Formula & Symmetry & Method & Volume per atom [Å^3/atom] \\
\hline
LaCu2Ga & R-3m & DFT-r2SCAN & 19.5 \\